Simulation summary

Calculations on the N_O–Ge_Y pair in cubic Y2O3 (S = 1/2 center of charge -1 and roughly C1 symmetry, on the Y site coordinated by 6 O at 2.28 Å on average) with HSE06 (remark: this charge is never the stable one) yield a spin population summed over all Ge atoms of 0.47 electrons, a spin population summed over all N atoms of 0.16 electrons, a spin population summed over all O atoms of 0.33 electrons and a spin population summed over all Y atoms of 0.04 electrons.
Calculations on the Ir_Ge defect in rutile GeO2 (Q = +1, S = 1, pseudo-D2h symmetry) with r2SCAN on HSE06 geometries yield a spin population summed over all Ge atoms of 0.00 electrons, a spin population summed over all Ir atoms of 1.07 electrons and a spin population summed over all O atoms of 0.93 electrons.
With r2SCAN on HSE06 geometries, we obtain for the Ge_Si–Ge_Si pair in β-Si3N4 (charge state -1, total spin 1/2, approximate point group C1) (remark: this charge is never the stable one) a spin population summed over all Ge atoms of 0.35 electrons, a spin population summed over all N atoms of 0.50 electrons and a spin population summed over all Si atoms of 0.15 electrons.